Computed values

Calculations on the [Bi(C₂O₄)₂(H₂O)₃]⁻ anion in water (distorted pentagonal bipyramidal, singlet, ligand bound by 4 carboxyl O; ligand, in any protonation state: oxalate) with B3LYP-D4/C-PCM with no outer waters yield a shortest distance from Bi to a coordinated carboxyl O atom of 2.280 Å, a Bi–O(ligand carboxyl) bond length (max.) of 2.399 Å, a distance from Bi to the nearest coordinated water oxygen of 2.662 Å and a longest Bi–water bond distance of 2.682 Å.